DFT results

With HSE, we obtain for a strontium–tin defect pair (Sr<sub>Hf</sub>–Sn<sub>Hf</sub>) in m-HfO<sub>2</sub> (remark: the host may rearrange around Sn_Hf–Sr_Hf(0); the host may rearrange around Sr_Hf(0)) an association energy for (Sn<sub>Hf</sub>–Sr<sub>Hf</sub>)<sup>0</sup> formed from Sn<sub>Hf</sub><sup>0</sup> + Sr<sub>Hf</sub><sup>0</sup> (energy cost of separating the pair) of 0.43 eV.